{"formula": "NbMo3S8", "sg": "Cm", "case": "2D slab, 2L", "xc": "r²SCAN", "work function [eV]": 6.07}
{"formula": "NbNiGe", "sg": "Pnma", "case": "(100)-oriented surface, 9.4 Å slab", "xc": "PBEsol", "work function [eV]": 4.79}